{"formula": "amorphous InGaZnO4 (a-InGaZnO4)", "case": "O atom (bonded to 2 In and 1 Zn; 2.82 Å from the defect) at interstitial H (charge -1; as H on metal; nearest metals Zn at 1.8 Å, In at 2.0 Å, Ga at 2.8 Å, Ga at 3.1 Å and In at 3.2 Å)", "xc": "r2SCAN", "remark": "not checked against measurements; a learned potential made the glass; usually not the lowest form at this charge; without the cell's charged background, about 0.2 eV higher per unit of positive charge; with the core hole its sign may differ", "O 1s binding energy shift in the initial-state approximation, relative to the O mean in the pristine film [eV]": -0.39, "O 1s binding energy shift in the initial-state approximation, relative to the same atom without the defect [eV]": 0.25}